Calculated properties

DFT (PBE) gives Zr4V4W3Re (space group C2/m) (+2% axial strain in the [100] direction) a longest distance from Re to its first shell of neighbours of 2.636 Å and a mean transverse strain of -0.724 %.